DFT results

compound & symmetry & system & functional & remark & result \\
\hline
Sb$_2$Ga$_2$STe$_3$Se$_2$ & Cm & - & rev-vdW-DF2 & - & volume 27.2 Å³ per atom \\
CrB-type NbB & Cmcm & - & r²SCAN & - & formation energy -0.85 eV per atom \\
SnO (tin monoxide) & - & point defect N$_\text{O}$ in a sheet, 5.56% N & PBEsol & - & work function 4.99 eV \\
Y2Ni4Ge3Si & P-4m2 & neutral Ge-on-Ni antisite (site 1 of 3), 30-atom cell, from the pure elements & PBEsol & - & formation energy 0.73 eV \\
HfSnGe2O8 & Imm2 & - & MACE-MPA-0 (machine-learned potential) & - & volume 11.2 Å³ per atom \\
HfZr$_3$WC$_5$ & R3m & point defect Nb$_\text{Hf}$, 1 in 4 & r²SCAN & doubtful: the cells may differ in a second way, such as a distortion that only some of them made, so their differences needn't come from the stated change & substitution energy 0.79 eV \\
Hf$_2$S$_2$SeTe & Pm & atomically thin sheet, 2 layers & rev-vdW-DF2 & - & calculated band gap 0.00 eV \\
WO$_2$ (tungsten dioxide) & Fm-3m & (110) slab, 6.9 Å film & HSE06 & doubtful: it includes the strain energy of another functional's geometry & surface energy 0.58 J/m² \\